With r²SCAN+rVV10 with HSE06 band edges, we obtain for an Ag-on-Cs antisite (Ag_Cs) in AgCsO in I4/mmm (growth conditions most conducive to defect formation) (remark: further charges may be stable) a formation energy with Fermi level in mid gap of 1.47 eV.